First-principles data

According to RPBE on rescaled rev-vdW-DF2 geometries, TiN(100) with C in subsurface interstitial sites (1.4 carbon atoms per nm², in the most stable of the sites lying up to 2.15 Å under the surface) (remark: the same calculation in rev-vdW-DF2 missed its lab check on pure metals; a host atom moved far off its site; reference state: run without spin, though it may be magnetic) has an energy difference ΔE with respect to C at the surface adsorption site of -0.88 eV.